Calculations on Hf3N2 (space group R3m) with r2SCAN meta-GGA yield an unscreened plasma frequency of 3.24 eV, an rms band velocity at the Fermi level of 3.47 ×10⁵ m/s, a ρ0λ product of 17.6 ×10⁻¹⁶ Ω m², a min. plasma freq. of 2.96 eV, a maximum plasma energy ħω_p of 3.75 eV and a figure of merit ρλ along the optimal transport axis of 12.6 ×10⁻¹⁶ Ω m².
Calculations on Sn2AgSr2 (space group C2/m) with r2SCAN meta-GGA yield a main component Vzz of the EFG tensor at Ag of 7.24 ×10²¹ V/m² and an Ag quadrupolar asymmetry parameter ηQ of 0.32.
Calculations on Y2SmTl3Se6 (space group C2/m) with r2SCAN+rVV10 shifted to the HSE06 gap (remark: 4f levels left out) yield a theoretical optical absorption onset relative to Eg of 1.08 eV, a lowest photon energy with direct absorption coefficient α_dir ≥ 10 μm⁻¹ of 3.45 eV, an α_direct at λ = 589 nm of 0.00 per μm and a η_max of an ideal 0.5 μm thick solar cell (direct transitions only) of 4.0 %.
With r2SCAN+rVV10, we obtain for CdC10N2H8I2 (space group Cmmm) an E_hull of 194 meV/atom, a cohesive energy (E_coh) of 4.85 eV atom⁻¹, a D_calc of 2.73 g/cm³ and a heat of formation with spin-orbit effects included of -0.085 eV atom⁻¹.
Calculations on LiCrO3F (space group C2/m) with r2SCAN meta-GGA yield an effective hole mass parallel to b of 6.0 m₀ and a hole effective mass at 6 degrees from the crystallographic a direction of 11 m₀.
Calculations on C11H16Cl2CuN4 (space group P-1) with HSE06 hybrid DFT yield a theoretical energy band gap of 3.20 eV.
Calculations on TiNbCu (space group P4/nmm) with r2SCAN meta-GGA yield a theoretical energy band gap of 0.00 eV.
Calculations on FrTlO (space group C2/m) with r2SCAN+rVV10 shifted to the HSE06 gap yield a theoretical optical absorption onset relative to Eg of 0.40 eV, a lowest photon energy with direct absorption coefficient α_dir ≥ 10 μm⁻¹ of 3.14 eV, an α_direct at λ = 589 nm of 0.00 per μm and a η_max of an ideal 0.5 μm thick solar cell (direct transitions only) of 11.9 %.
Calculations on AuPd2Sc2 (space group C2/c) with r2SCAN meta-GGA yield a magnitude of CQ(Pd) of 200 MHz and a frequency of the uppermost Pd NQR line of 56.7 MHz.
Calculations on Co21W2B6 (space group Fm-3m) with r2SCAN meta-GGA yield a main component Vzz of the EFG tensor at W of 0.00 ×10²¹ V/m², a main component Vzz of the EFG tensor at B of 0.36 ×10²¹ V/m², a B quadrupolar asymmetry parameter ηQ of 0.00, a magnitude of CQ(B) of 0.356 MHz and a frequency of the uppermost B NQR line of 0.178 MHz.
Calculations on SrRhAs (space group I41md) with r2SCAN meta-GGA yield a main component Vzz of the EFG tensor at As of -1.73 ×10²¹ V/m², an As quadrupolar asymmetry parameter ηQ of 0.33, a magnitude of CQ(As) of 13.0 MHz and a frequency of the uppermost As NQR line of 6.61 MHz.
With r2SCAN meta-GGA, we obtain for CoTeSe (space group P213) a density of states at the Fermi level of 0.31 per eV per atom.